Simulation summary

Q: What does rev-vdW-DF2 give for Sc-terminated ScSi(010) with one Sc atom in the surface plane replaced by H (axes c < a < b, H sits at the side of the vacancy, whose formation is included) (remark: this method missed its lab check on pure metals)?
A: The substitution energy (H taken from gaseous ½ H2, Sc returned to solid Sc) is 1.97 eV and the segregation energy (from the like site 4.8 Å deep, negative if this site is favored) is -1.12 eV.

Q: What does RPBE on rescaled rev-vdW-DF2 geometries give for one substitutional scandium atom on the molybdenum sublattice 1.2 Å below the hexagonal MoSi₂(10-11) surface terminated by silicon (remark: the same calculation in rev-vdW-DF2 missed its lab check on pure metals)?
A: The substitution energy (Sc taken from solid Sc, Mo returned to solid Mo) is -0.23 eV and the segregation energy (from the like site 4.6 Å deep, negative if this site is favored) is -0.87 eV.

Q: What does r²SCAN+rVV10 on rescaled rev-vdW-DF2 geometries give for Rh in place of one Si atom 3.1 Å below the Ni-terminated δ-Ni2Si(100) surface (axes b < a < c) (remark: the same calculation in rev-vdW-DF2 missed its lab check on pure metals; the clean slab may be magnetic; a whole plane shifted sideways, so it may depend on the slab's size)?
A: The substitution energy (Rh taken from solid Rh, Si returned to solid Si) is 2.68 eV.

Task: estimate the rev-vdW-DF2 result for Pt in place of one Ti atom 3.8 Å below the Si/Ti-terminated Ti5Si3(0001) surface (remark: this method missed its lab check on pure metals).
Answer: substitution energy (Pt taken from solid Pt, Ti returned to solid Ti) 0.09 eV